Formula  Space group  Case  Method  Remark  Result  observed
Ni  -  substitutional rhenium impurity (Re_{Ni}), 1 in 27  r2SCAN  -  substitutional energy 0.51 eV  -
Al3AsSb2  I-4m2  -  HISS  -  theoretical Eg 1.90 eV  -
MgGeO3  P2_1/m  -  HSE06+D3  -  unit-cell parameter a 5.523 angstrom; unit-cell parameter b 2.974 angstrom; cell length c 7.459 angstrom; ρ 3.966 g/cm³; average nearest-neighbor distance 1.785 angstrom; conventional-cell β 97.87 °  MgGeO3 (ilmenite, R-3): density 4.97 g/cm³
thallium zinc chloride TlZnCl3  Cc  tellurium-for-chlorine substitution (Te_{Cl}) (site 2 of 3), 1 in 18  RS-DDH  doubtful  theoretical maximum bandgap in the neighbourhood of the Fermi energy 2.973 eV  -
intermetallic PtCu4Ga  P-3m1  (10-10) surface plane, 14.4 Å film  AM05  -  vacuum work function 4.77 eV  -
Pb7SSe4Te2  Fmm2  In substituting for Pb (site 3 of 7), 1 in 14  LDA  doubtful  total magnetic moment per cell 0.331 μB; maximum local spin moment 0.127 μB  -
HgZnSSe  Pm  neutral selenium-on-sulfur antisite (Se_{S}) (next to 1 Hg and 3 Zn), 32-atom cell  DD-r²SCANH  -  theoretical maximum bandgap in the neighbourhood of the Fermi energy 1.174 eV; theoretical ε(lowest unoccupied) − ε(highest occupied) 1.174 eV  -
Zn2CdO3  Cmc21  (100) surface, 10.1 Å film  r2SCAN  -  EA 5.26 eV  -
intermetallic TaRu3  -  (0001)-oriented film, about 9 Å thick  LDA  -  electronic DOS in a window of about ±0.2 eV centered on the Fermi energy 0.903 states/eV per atom  -
intermetallic Ti3Pt2NiAl3  P-62m  -  PET-OMat-S (machine-learned potential)  -  G_Hill 61.33 GPa; VRH Young's modulus 161.4 GPa; elastic constant C11 237.7 GPa; elastic constant C12 104.7 GPa; elastic constant C13 126.9 GPa; elastic constant C33 153.2 GPa  -
intermetallic Pd13Ag3  Amm2  -  r2SCAN  -  electronic DOS in a window of about ±0.4 eV centered on the Fermi energy 1.341 states/eV per atom  -
barium tin sulfide BaSn3S4  Pm  -  r2SCAN  -  unit-cell parameter a 4.561 angstrom; unit-cell parameter b 4.094 angstrom; cell length c 11.60 angstrom  -
La4P4SeS3  Pmn2_1  -  HSE06  -  energy of mixing ΔE_mix (reference states: LaPS and LaPSe, both in space group Pnma) 4.081 meV/atom  -
lanthanum chromium arsenide LaCrAs2  R-3m  -  MACE-MPA-0 (machine-learned potential)  -  V/N 21.7 Å3/atom  -
Zn2Ge3O8  C2/m  (100) surface plane, 4.8 Å film  PBEsol  -  theoretical Eg 2.92 eV  -
ZnB2C8N8  -  neutral carbon-on-nitrogen antisite (C_{N}) (site 2 of 2) in a sheet, 19-atom cell  PBEsol+U  -  total magnetic moment per cell 1 μB; maximum local spin moment 0.246 μB  -
Ti2Ir2SiGe  P-6m2  -  r2SCAN  -  electronic DOS in a window of about ±0.4 eV centered on the Fermi energy 0.635 states/eV per atom; G_Hill 86.25 GPa; VRH Young's modulus 228.3 GPa; elastic constant C11 396.5 GPa; elastic constant C12 244.5 GPa; elastic constant C13 87.73 GPa  -
Cd3Zn3SSe5  P3m1  gallium-for-cadmium substitution (Ga_{Cd}) (site 3 of 3), 1 in 9  r2SCAN  -  substitutional energy 1.09 eV  -
Mn5Fe2Ni3  Cmmm  -  r2SCAN  doubtful  Poisson's ratio (Hill) 0.249; longitudinal acoustic velocity (polycrystalline average) 5.839 km s⁻¹; isotropic aggregate VS 3.376 km s⁻¹; elastic Debye temperature θD 477.9 K  -
chalcopyrite CuBSe2  I-42d  Ga substituting for Cu, 1 in 8  OFR2  doubtful: it includes the strain energy of another functional's geometry  substitutional energy 2.47 eV  -
Pt4GaSn  P4/mmm  (101) surface, 10.2 Å film  MACE-MPA-0 (machine-learned potential)  -  specific surface energy 1.28 J/m²  -
C15 TiCo2  -  barium-for-titanium substitution (Ba_{Ti}), 1 in 8  r2SCAN  -  substitutional energy 4.34 eV  -
Li2IrBr6  P-31m  -  SCAN+rVV10  -  net spin moment 0.10 μB per atom  -
SrCaAu2Zn2  P-3m1  (11-20) surface, 4.5 Å film  BEEF-vdW  doubtful: it includes the strain energy of another functional's geometry  specific surface energy 0.74 J/m²  -